{"compound": "MnOCl (manganese(III) oxychloride)", "space_group": "#11", "method": "r²SCAN+U+rVV10", "layer thickness between outermost atomic planes [angstrom]": 5.18, "interlayer spacing in the crystal [angstrom]": 7.78, "closest interlayer contact distance [angstrom]": 3.59}
{"compound": "Sr3CaN2", "space_group": "#12", "method": "r²SCAN+rVV10", "layer thickness between outermost atomic planes [angstrom]": 3.20, "interlayer spacing in the crystal [angstrom]": 6.86, "closest interlayer contact distance [angstrom]": 4.58}